Simulation summary

At the r2SCAN level, Hf4SnC2P (P-6m2) shows a volume per atom of 16 Å³/atom. At the r2SCAN level, Ca$_2$Pd$_2$Au (Immm) shows a Re ε$_r$ at 633 nm wavelength of -3.9 and an imaginary dielectric function ε$_2$(633 nm) of 11. At the r2SCAN level, YZrCo$_6$B$_4$ (Pmmm) shows a volume per atom of 10 Å³/atom. According to r²SCAN+rVV10, TlCaSeBr (R3m) has a conduction-band effective mass of 1.20 m_e. According to r2SCAN, LaZn3Al (Cmme) has a ΔH$_f$ of -0.4 eV/atom. At the r²SCAN+rVV10 shifted to the HSE06 gap level, Pb$_2$PtBr$_8$ (C2/m) shows a calculated absorption threshold measured from the band-gap energy of 0.32 eV, an E$_{onset}$ (direct absorption, α = 10/μm) of 2.82 eV, an α$_{direct}$ at λ = 589 nm of 0.00 per μm and an ideal solar cell efficiency for a 0.5 μm thick absorber with direct absorption only of 13.9 %. At the r2SCAN level, Li$_3$Np$_2$PuSe$_6$ (C2/m) shows a ΔH$_f$ of -1.8 eV/atom. According to r2SCAN, ScPd$_2$Ga$_3$ (P6/mmm) has a distance between the nearest palladium and gallium atoms of 2.59 angstrom and a distance between the nearest scandium and palladium atoms of 3.00 angstrom.